Calculated properties

At the DFT (r2SCAN) level, RuPt3Cu2Al2 in #69 (remark: doubtful: the cell and its end members may not have kept one structure) shows a Pt2CuAl–Ru2CuAl mixing energy (P4/mmm endmembers as reference) of 24.05 meV/atom. At the TM level, Fe_Ag in wurtz-stannite Ag2CdGeS4 (1 in every 8 substituted) shows a net spin magnetic moment per cell of 3.074 μ_B and a largest single-site spin moment (m_max) of 2.759 μ_B. According to DFT (PBEsol), Nb2GaN in #194 has a D(E) averaged from about 0.2 eV below to about 0.2 eV above E_F of 0.418 states/eV per atom, a VRH shear modulus G of 91.64 GPa, an E_VRH of 236.8 GPa, a C11 of 283.6 GPa, a C12 of 96.79 GPa and a C13 of 173.3 GPa. According to optPBE-vdW, Pb_Nb (6-fold site) in Nb3Si2 in #127 (1 in every 18 substituted) (remark: doubtful: it includes the strain energy of another functional's geometry) has a substitution energy of 4.42 eV.